With GGA-PBEsol, we obtain for CaPb$_2$SnTe$_2$S$_2$ [P2/m] (remark: doubtful: the cell and its end members may not have kept one structure) an energy of mixing from CaPb2SnTe4 and CaPb2SnS4 in the P2/m structure of 82.27 meV/atom.